amorphous InGaZnO4 (cooled at 3 K/ps), O atom (neighbours Ga at 1.85 Å (which has 4 O), Ga at 1.90 Å (4 O), In at 2.08 Å (5 O); 2.53 Å from the defect) at an O vacancy holding one H (charge +1; as H on metal; the missing O was bonded to 1 In and 2 Ga; nearest metals Ga at 1.5 Å, Ga at 2.0 Å, In at 2.5 Å, In at 3.2 Å and Ga at 3.6 Å) by r2SCAN (remark: not checked against measurements; a learned potential made the glass; includes a lasting rearrangement of the glass; without the cell's charged background, about 0.2 eV higher per unit of positive charge; with the core hole its sign may differ) -> initial-state contribution to the O 1s binding energy shift from the average over O atoms in the defect-free film 0.76 eV, initial-state contribution to the O 1s binding energy shift, referenced to the same atom with no defect present 1.09 eV